First-principles data

Compound; Space group; Functional; F_vib including zero-point energy at 50 K [meV per atom]; F_vib including zero-point energy at 100 K [meV per atom]; F_vib including zero-point energy at 200 K [meV per atom]; F_vib including zero-point energy at 298 K [meV per atom]; F_vib including zero-point energy at 600 K [meV per atom]; F_vib including zero-point energy at 1000 K [meV per atom]
Ag2ScInSe4; I-4, no. 82; r²SCAN+rVV10; 22; 14; -15; -55; -222; -504
RbSmS2; R-3m, no. 166; r²SCAN+rVV10; 28; 23; 2; -30; -173; -421
arsenic oxide trifluoride; P1, no. 1; r²SCAN+rVV10; 71; 68; 56; 38; -55; -231
Sn7GeO16; Immm, no. 71; r²SCAN; 73; 72; 64; 50; -29; -188
Ge2Te3; P-31m, no. 162; r²SCAN+rVV10; 20; 12; -17; -57; -225; -508
monoclinic GaAlO3; -; r²SCAN; 83; 82; 77; 66; -1; -143
AgMg2WO6; P1, no. 1; r²SCAN; 66; 64; 55; 39; -48; -218
CsLaCdTe3; Cmcm; r²SCAN+rVV10; 14; 5; -29; -75; -261; -568
Sr3CaCu2O6; Cm, no. 8; r²SCAN; 50; 49; 38; 18; -83; -274
NaFe2(HPO4)(PO4); P-1, no. 2; r²SCAN+U; 99; 97; 87; 71; -10; -167
SnGeMoO6; P42nm, no. 102; r²SCAN; 73; 72; 66; 52; -23; -179
Zn2SnSe4; I-42m, no. 121; r²SCAN+rVV10; 27; 21; -1; -35; -183; -437
Gd3MgAlS7; P63; r²SCAN; 39; 36; 21; -5; -125; -342
CaLaBiFeO6; Pc, no. 7; r²SCAN+U; 50; 48; 35; 15; -89; -284
HfGe; Fm-3m, no. 225; r²SCAN; 29; 25; 5; -26; -165; -408
AlTiO3; P1, no. 1; r²SCAN+U; 80; 80; 75; 65; 0.0; -141
GdYScSbO7; Imma, no. 74; r²SCAN; 65; 63; 54; 37; -50; -222
YbCuBi; P63mc, no. 186; r²SCAN; 15; 7; -25; -69; -248; -546
BaBiMgF7; P21/c, no. 14; r²SCAN; 43; 40; 24; -1; -119; -333
LiAg2VO4; I-4, no. 82; r²SCAN; 59; 55; 39; 15; -96; -298
Ba2Zn(BO3)2; R-3m; r²SCAN; 81; 79; 67; 49; -42; -214
Au2Se; P4/nmm, no. 129; r²SCAN+rVV10; 17; 8; -25; -70; -251; -551
Cs2PdBi2; Cmcm; r²SCAN+rVV10; 9; -3; -45; -98; -307; -643
barium boride; Pm-3m, no. 221; r²SCAN; 110; 110; 105; 96; 41; -80